Calculated properties

formula  case  functional  remark  ΔΦ_B,n (> 0 when the effective work function increases) [eV]
Al on Hf's site in a stack of amorphous HfO2 between TiN(001) electrodes with 5.2 more O per nm²  3.1 Å from the electrode's outer plane at interface 1, in the amorphous HfO2, at a site bonded to 1 N + 7 O, 8.6×10¹³ per cm²  HSE06 hybrid DFT  one site in one model; the defect moves or rebonds away from this site; includes a wider rearrangement of the stack; only its sign was checked against measurements  0.07